free-standing (111) slab of polar orthorhombic (Pca21) HfO2 with 5 cation layers, polar direction c, 45 Å² surface cell with 1 H⁺ attached to the negative face and 1 OH⁻ to the positive face by r²SCAN+rVV10 (remark: not checked against measurements) => average M–O_2c bond length on the positive polar face 2.02 Å, ⟨q_Bader⟩ of O_2c at the positive polar surface -1.28 e, average M–O_3c bond length on the positive polar face 2.16 Å, ⟨q_Bader⟩ of O_3c at the positive polar surface -1.33 e, average M–O_4c bond length on the positive polar face 2.18 Å, ⟨q_Bader⟩ of O_4c at the positive polar surface -1.34 e
zinc-blende GaP (F-43m), As on Ga's site, neutral by DFT-PBEsol (remark: from a small supercell, whose images affect the defect strongly) => As–P distance to the 4 nearest P neighbors 2.49 Å
Ti at the coincidence-site-lattice (CSL) interface of Cu(111) and trigonal Ta2N(0001) with Ta termination, one impurity atom per 0.72 nm², near-coincidence match of 13:9 surface cells, in-plane rotation 13.9°, misfit accommodated by straining Ta2N -1.2% and -1.2% by RPBE (remark: not checked against measurements; an idealized interface, with no sites tried inside the Ta2N) => impurity segregation energy from substitutional solution in bulk copper, energetically most favourable site (negative if bound) -0.42 eV
alpha-alumina (R-3c, rhombohedral), Si on the Al site neighboring the H interstitial, global-minimum configuration found for each charge state by DD-r²SCAN (remark: the supercell may bias an open shell's anisotropy; not checked against measurements) => dE_f/dε_∥ ((001) biaxial strain, tension positive, charge state -1, EF = E_VBM) -376 meV/%, ∂E_form/∂ε for [100] uniaxial loading with free lateral relaxation, tensile strain positive, charge -1, Fermi energy at the VBM -133 meV/%
gas-phase protolysis Rh(CH2CHCHCH2)Cp + HCOOH → Rh(CH2CHCHCH2)(HCOO) + CpH by ωB97M-V//ωB97X-D3(BJ) (remark: this method missed its lab check on activation energies) => activation enthalpy at 298 K relative to the separated reactants on the singlet surface 115.2 kJ mol⁻¹
monoclinic ZrO2 (P21/c), vacancy of O, charge -1, spin 1/2, on the O site with 4 Zr at a mean 2.21 Å, about C1 symmetry, nucleus: O with 3 Zr at 2.05 to 2.14 Å, 5.2 Å from the atom with the most spin by PBEsol on HSE06 geometries => ¹⁷O A_iso -4.15 MHz, ¹⁷O axial hyperfine parameter b with A∥ = a + 2b -0.52 MHz, ¹⁷O CQ -0.69 MHz, Voronoi spin population of the atom 0.005 electrons
quartz (silica) (P3_221, trigonal), Al on the Si site neighboring the O vacancy, global-minimum configuration found for each charge state by DD-r²SCAN (remark: not checked against measurements) => lowest principal value of the elastic dipole tensor for q = -1, EF = E_VBM (positive = expansive) -3.1 eV, middle eigenvalue of the elastic dipole tensor, charge state -1, EF at the valence band maximum (positive for lattice expansion) 1.7 eV, P_max(q = -1, EF = E_VBM), largest eigenvalue of the elastic dipole tensor (positive = expansion) 4.3 eV
otherwise clean (11-20)-oriented GaN surface, reaction H* + H* → H2(g) (recombinative desorption) at two bonded surface atoms (Ga-H and N-H), cell cross-section 1.14 nm² parallel to the surface by transition-state theory on r²SCAN+rVV10 (remark: this method missed its lab check on barriers) => base-10 logarithm of the barrier-crossing rate constant in s⁻¹ at 700 °C 2.9, base-10 logarithm of the barrier-crossing rate constant in s⁻¹ at 900 °C 4.7, base-10 logarithm of the barrier-crossing rate constant in s⁻¹ at 1100 °C 5.9
SiH3CH2CHCH2 adsorbed at the (011) face of IrSi with Si termination (axis convention b < a < c) by detailed balance with unit sticking on rev-vdW-DF2 (remark: this method missed its lab check on binding energies; a pose with a barely broken bond is lower; some starts fell apart, so it may be short-lived) => log10(k_des/s⁻¹) at 200 °C 5.8, log10(k_des/s⁻¹) at 300 °C 8.0, log10(k_des/s⁻¹) at 400 °C 9.4
amorphous In-Ga-Zn oxide (In:Ga:Zn = 1:3:6), Zn atom (bonded to 3 O; to 4 O without the defect; 1.72 Å from the defect) at an O vacancy (charge 0; the missing O was bonded to 1 In, 1 Ga and 2 Zn; nearest metals Ga at 1.7 Å, Zn at 1.7 Å, Zn at 1.9 Å, In at 2.8 Å and Ga at 3.5 Å) by HSE06 on r²SCAN geometries (remark: such values missed their lab check; a learned potential made the glass) => ⁶⁷Zn NQCC (C_Q) 25.6 MHz
electron-induced heterolytic cleavage OsO2Cl → OsO2⁺ + Cl⁻ in the gas phase by PBE0-D3(BJ)//ωB97X-D3(BJ) (remark: not checked against measurements) => Eth (thermochemical, 0 K) 10.57 eV
a parallel bilayer of MoSe2 in AbA BcB stacking, under a vertical pressure of 0.5 GPa, sites lettered from the bottom, anions in capitals by rev-vdW-DF2 with spin-orbit coupling (remark: not checked against measurements) => energy splitting of the two highest occupied bands at K 69 meV, atom-averaged electrostatic potential of the upper layer minus that of the lower layer -58.6 mV
isolated system of one neutral cesium atom and one neutral lutetium atom, energies in the center-of-mass system, classical scattering by the repulsive branch of the lowest state identified by scalar-relativistic CCSD(T) (remark: not checked against measurements; less sure, as one determinant describes the pair poorly) => diffusion cross section at 100 eV 6.02 Å², diffusion cross section at 300 eV 3.75 Å², diffusion cross section at 1000 eV 2.10 Å²
H-terminated Si0.5Ge0.5(100)-(2×1) with one H per dimer atom, etch step (*Si)2Ge(OH)2 + H2O(g) → (*Si)Ge(OH)3 + *SiH (H2O breaking the Ge-Si back bond; once the site has reacted with 1 H2O), 1.22 nm² slab cell, reaction at the Ge with starting bonds of 1.79 and 1.80 Å to O and 2.40 and 2.41 Å to Si, of which the 2.41 Å one is cleaved by r²SCAN+rVV10 (remark: its k-points omit Γ, so the gap may be too wide; one random arrangement of the alloy) => slab HOMO energy vs. vacuum before the reaction step -5.09 eV, position of the slab's lowest empty level prior to reaction, with the vacuum level set to zero -3.40 eV
Al2O3 on In3GaZn2O8 (both amorphous), In atom (bonded to 4 O at 2.03 to 2.12 Å; 3.5 Å from the defect's centre; 4.9 Å into the amorphous In3GaZn2O8 from the interface) at an O vacancy with added 2 H (charge +2; 2.0 Å into the amorphous In3GaZn2O8 from the interface) in a stack by r²SCAN ΔSCF on HSE06 geometries (remark: atoms' shifts narrowly missed their lab check; one small model of the interface; includes a wider rearrangement of the stack; the passivant doesn't stay bonded at the defect) => In 3d core-level shift relative to the same atom in the defect-free structure 0.96 eV
gas-phase reaction SnH3(tBu) → SnH3 + tBu by a collision-limit estimate on CCSD(T)//PBE0-D3(BJ) (remark: not checked against measurements) => common logarithm of an upper bound on the high-pressure-limit rate constant in s⁻¹ at 200 °C -8.6, common logarithm of an upper bound on the high-pressure-limit rate constant in s⁻¹ at 300 °C -3.8, common logarithm of an upper bound on the high-pressure-limit rate constant in s⁻¹ at 400 °C -0.4
Ru(0001), with a quarter layer of O in hcp hollows (2×2), reaction HfCl4 → HfCl3* + Cl* (dissociative adsorption), 1.01 nm² cell by rev-vdW-DF2//r²SCAN+rVV10 (remark: r2SCAN+rVV10 missed its lab check on barriers) => surface reaction barrier from the adsorbed reactant, E_act 0.28 eV, apparent barrier referenced to separated reactants -2.01 eV, reverse activation energy 0.25 eV
HfO2 + 6.25 at.% Sc + 6.25 at.% Nb (cation basis), orthorhombic Pbca, antipolar, stress-free, Hf28Sc2Nb2O64 SQS supercell, one configuration by HSE06 on r²SCAN+rVV10 geometries (remark: not checked against measurements) => energy relative to the polar orthorhombic Pca2_1 phase -9.9 meV per formula unit
organosilicate glass (SiCOH) with CH2 as a quarter of its bridges (modelled as Si32C16O48H32), reaction Si-O + HBr → Si-Br + H-O of one molecule with one Si-O bond, at one 1.64 Å bond picked for a low transition state, with the attacked Si bonded to 3 O and 1 C, and the leaving O to 2 Si at an angle of 135° to the bond by rev-vdW-DF2 on r²SCAN+rVV10 geometries (remark: barely checked against measurements; the glass is a bond-switching model; probably about 0.2 eV too low, to judge by coupled cluster on molecules) => saddle-point energy (isolated molecule + pristine glass taken as zero) 0.82 eV, activation energy relative to the molecule's lowest-energy state next to the bond 0.88 eV
single adsorbed Mo atom on Mo(110) surface-alloyed with Ta to 25% of the top layer by DFT-PBEsol (remark: not checked against measurements; the added element's arrangement is assumed) => hopping diffusion barrier E_hop along the lowest-barrier direction 1.132 eV
clean (100) surface of tungsten, one impact of a neutral 25 eV He atom, normal incidence, impact parameters 1.87 Å to top-layer W and 0.60 Å to W at depth 1.5 Å, slab at 0 K, depth measured from the topmost host atom, positive inward by r²SCAN molecular dynamics (remark: one trajectory, not a mean) => distance between the projectile and the closest atom at time 12 fs 1.09 Å, distance between the projectile and the closest atom at time 12.9 fs 1.16 Å, distance between the projectile and the closest atom at time 17.5 fs 1.19 Å, distance between the projectile and the closest atom at time 22.7 fs 1.93 Å, distance between the projectile and the closest atom at time 26.8 fs 2.49 Å, distance between the projectile and the closest atom at time 30.7 fs 3.47 Å
Cl at the Σ11 (113)[1-10] symmetric tilt grain boundary in fcc Rh, one solute atom per 0.84 nm² by DFT (r2SCAN) (remark: not checked against measurements) => free surface segregation energy E_seg (bulk Rh substitutional reference, as-cleaved solute site, exothermic negative) -4.92 eV
gaseous MoMeCl4, name: tetrachloro(methyl)molybdenum by B2GP-PLYP-D3(BJ)//ωB97X-D3(BJ) (remark: not checked against measurements) => vertical ionisation energy (VIE) 8.56 eV, adiabatic ionization potential with rearrangement of the cation 8.20 eV, VEA 3.09 eV, adiabatic EA 3.55 eV, anion VDE 3.71 eV
otherwise H-covered Si(110), reaction Si3H8(g) → Si2H5* + SiH3* (dissociative adsorption) at two bonded surface atoms (bare Si and bare Si), 1.25 nm² cell by HSE06-D3(BJ)//r²SCAN+rVV10 with a ωB97M-V cluster correction (remark: r2SCAN+rVV10 missed its lab check on barriers; a lower path may exist) => surface reaction barrier from the adsorbed reactant, E_act 0.60 eV, apparent barrier referenced to separated reactants -0.12 eV, reverse activation energy 2.57 eV, overall reaction barrier, maximum energy rise from any state to a subsequent state 0.60 eV
Hf/N-terminated HfN(100) with adsorbed HfNCl2 by optB88-vdW//rev-vdW-DF2 (remark: the same calculation in rev-vdW-DF2 missed its lab check; the program warned about an electronic state) => formation energy (reference phases: Hf(s), HCl(g), NH3(g), H2(g)) -5.85 eV
gas-phase AlH(CH3)2 + CH3 → AlH(CH2)(CH3) + CH4 abstraction transition state, on the S = 1/2 spin surface by ωB97X-D3(BJ) => breaking C–H bond length 1.30 Å, Mayer bond index of the breaking C···H bond 0.56, incipient C–H bond distance 1.42 Å, C–H Mayer bond order (forming bond) 0.47
bare β-Si3N4(0001), band of the symmetric C-H stretch of CH3 bonded to N (3 modes per cell) at the reacting site after the step Hf(NEtMe)4 → Hf(NEtMe)3* + NEtMe*, 1.5 nm² cell by r²SCAN+rVV10 (remark: such values missed their lab check in r2SCAN+rVV10; the product may have lower forms) => lower end of the band's harmonic frequency range 2945 cm⁻¹, harmonic wave number of the uppermost mode in the band 2985 cm⁻¹
isolated system of one neutral oxygen atom and one neutral indium atom, lowest electronic state found, relative to the separated-atom limit by scalar-relativistic LDA (remark: not checked against measurements) => interaction energy ΔE_int at 1.1 Å 33.56 eV, interaction energy ΔE_int at 1.2 Å 18.21 eV, interaction energy ΔE_int at 1.3 Å 8.420 eV, interaction energy ΔE_int at 1.4 Å 2.340 eV, interaction energy ΔE_int at 1.5 Å -1.300 eV, interaction energy ΔE_int at 1.6 Å -3.363 eV
polar orthorhombic (Pca21) Hf0.5Zr0.5O2 with Ce on 6.25% of the cation sites, stress-free, one quasi-random Hf15Zr15Ce2O64 cell, uniform polarization reversal with oxygen crossing the cation planes, through Pbcm by DFT (r2SCAN) (remark: the same calculation in r2SCAN+rVV10 missed its lab check; real films switch at far lower fields) => theoretical intrinsic coercivity from the steepest slope of the polarization-reversal path, forward 16.0 MV/cm, backward intrinsic coercive field (maximum-slope estimate from the switching path) 16.0 MV/cm
pseudomorphic Co on bare MgO(100) by r²SCAN+rVV10 => equi-biaxial in-plane strain referenced to volume-matched bcc (100) (positive = tensile) 7.4 %
the aqueous equilibrium [Al(H2O)6]³⁺ + Br⁻ ⇌ [AlBr(H2O)5]²⁺ + H2O by r²SCAN-D4/SMD//B3LYP-D4 with 12 explicit outer waters (remark: the same calculation in ωB97M-V/SMD missed its lab check; the method's mean absolute error on like measurements is 1.9 log units) => log₁₀ K_bind (25 °C) -7.8
gas-phase dissociative ionization e⁻ + AuMe(PH3) → Au(PH3) + CH3⁺ + 2 e⁻ by PBE0-D3(BJ)//ωB97X-D3(BJ) (remark: not checked against measurements) => Eth (thermochemical, 0 K) 13.14 eV